{"formula": "Pb₃SnS₂Se₂", "sg": "Pmm2, No. 25", "xc": "SOGGA", "average volume per atom [Å^3/atom]": 26.1}